Simulation summary

When SnAsI (R3m) is calculated with HSE06+D3, the magnetic moment is 0.00 μB/atom. We ran DFT (r2SCAN) on La6WO12 (R-3) and found that its magnetic moment is 0.00 μB/atom. We ran r²SCAN+rVV10 on PtLu2 (Pnma) and found that its magnetic moment is 0.00 μB/atom. When PtBaSi3 (I4mm) is calculated with DFT (r2SCAN), the magnetic moment is 0.00 μB/atom.